| Crystal | Case | Functional | Remark | Electric quadrupole coupling constant C_Q of the O-17 nucleus [MHz] |
|---|---|---|---|---|
| amorphous InGaZnO4 | O atom (bonded to 1 In, 1 Ga and 1 Zn; 3.66 Å from the defect) at interstitial H (charge +1; as a hydroxyl; nearest metals Zn at 2.5 Å, In at 2.6 Å, Ga at 3.0 Å, In at 3.0 Å and In at 3.2 Å) | LAK on r2SCAN geometries | such values missed their lab check; a learned potential made the glass; includes a lasting rearrangement of the glass | 3.30 |